| Crystal | Symmetry | Theory | Remark | Magnetic moment per atom [μB/atom] |
|---|---|---|---|---|
| Mn2CuZn | P4mm | r2SCAN meta-GGA | - | 0.00 |
| Mo2O5 | Cccm | r²SCAN+U | - | 0.00 |
| Ba2Ni2PdO5 | I-4m2 | r2SCAN meta-GGA | - | 0.00 |
| NbGe5 | P4/mmm, tetragonal | r2SCAN meta-GGA | - | 0.00 |
| Al2Ge2O7 | P1, triclinic | DFT (PBEsol) | - | 0.00 |
| Ta4Ni7Ir7Se2 | Immm | r²SCAN+rVV10 | the magnetic order is undecided | 0.07 |
| InTiO3 | P63/mcm | r²SCAN+U | - | 0.00 |
| BaSe2S | P-421m, tetragonal | r²SCAN+rVV10 | - | 0.00 |
| LaMg2ScO5 | P21/c | r2SCAN meta-GGA | - | 0.00 |
| NaSrCd2GeBi | P3m1, trigonal | r²SCAN+rVV10 | - | 0.00 |
| Cs3Au3Bi2 | P21/m, monoclinic | r2SCAN meta-GGA | - | 0.00 |
| Sr3(BO3)2 | R-3c | r²SCAN+rVV10 | - | 0.00 |
| Rb2MgHfO4 | Pnnm, orthorhombic | r2SCAN meta-GGA | - | 0.00 |
| Ta5Ni6Sn6 | Cm, monoclinic | r2SCAN meta-GGA | - | 0.00 |
| MnFeSc2O6 | P31m, trigonal | r²SCAN+U | the magnetic order is undecided | 0.03 |
| MoPO4 | P-1, triclinic | r²SCANh | - | 0.00 |